DFT results

* K2H4SnS2O10 (space group #2): HSE06 calculated VBM–CBM gap 4.60 eV